orthorhombic Zr6Co2Rh [#71] / r²SCAN / mean Bader basin volume (Zr): 17.4 Å³ / mean Bader basin volume (Co): 19.3 Å³ / mean Bader basin volume (Rh): 28.5 Å³
monoclinic PrTbNBr3 [#12] / r2SCAN+rVV10 (remark: 4f levels left out) / energy above hull: 20 meV/atom / density: 5.66 g/cm³
In3Bi [I4/mmm] / r2SCAN+rVV10 / nearest neighbours (In–Bi): 3.36 Å / nearest neighbours (In–In): 3.36 Å
monoclinic PdGaTeO6 [#15] / r²SCAN / energy above hull: 85 meV/atom / cohesive energy: 4.02 eV/atom / density: 6.72 g/cm³ / formation energy with spin-orbit coupling: -1.095 eV/atom